According to r²SCAN, the Li_Ge defect in alpha-germanium (relaxed off-site Li, interstitial–vacancy-like configuration, defect charge -3) (remark: rough, as its electronic state depends on the k-points; rough, as an atom is too loosely held to be harmonic; sensitive to a small gap between the defect's levels) has a stretching constant k(Li–Ge) for the 11th nearest Ge among atoms neighboring Li or its starting site of 0.1 eV/Å² and a radial force constant for the 12th to 13th shortest Li–Ge contacts (counting Ge atoms neighbouring Li or its unrelaxed site) of 0.0 eV/Å².